DFT results

YPo(10-10) slab [Fm-3m], 5.1 Å film; HSE; calculated minimum direct band gap: 0.905 eV
B2NP [P-4m2], (100) surface, 7.2 Å film; PBEsol+D3(BJ); CBM depth below vacuum: 4.71 eV
LuBiO4 [C2/c], neutral He interstitial, 24-atom cell; HSE; largest atomic shift in the host crystal: 0.146 angstrom
Mg2Pd3Zn4 [C2/m]; optB88-vdW (remark: doubtful: it includes the strain energy of another functional's geometry); formation energy: -0.48 eV atom⁻¹
Mg4CuZn [I422], (100) surface, 9.8 Å film; optB88-vdW (remark: doubtful: it includes the strain energy of another functional's geometry); surface energy per unit area: 0.93 J m-2
BeCdO2(110) slab [I-42d], 8.2 Å film; HSE03; CBM depth below vacuum: 3.65 eV
WAlC2 [P3m1], neutral antisite aluminum on the carbon sublattice (next to 1 Al and 3 W), 36-atom cell, from the pure elements; GGA-PBEsol; E_f: 2.28 eV
La5Ga4Al [P4/mmm], (110) surface, 10.5 Å film; r²SCAN; average nearest-neighbour interatomic distance: 3.214 angstrom; slab thickness between the outermost nuclei: 8.524 angstrom; smallest interatomic separation: 3.141 angstrom
yttrium fluoride(0001) slab [P-3c1], 10.4 Å film; HSE; calculated Eg: 9.23 eV
copper germanium sulfide [Imm2], magnesium dopant on a copper site, 1 in 10; r2SCAN+rVV10; density of states within about 0.4 eV of the Fermi energy: 0.120 states/eV per atom
Hf2Mo4CN5 [C2]; rMS-RPBEl; density of states within about 0.4 eV of the Fermi energy: 0.357 states/eV per atom
Nb4RuRhAl6 [P-3m1]; LDA; formation energy: -0.54 eV atom⁻¹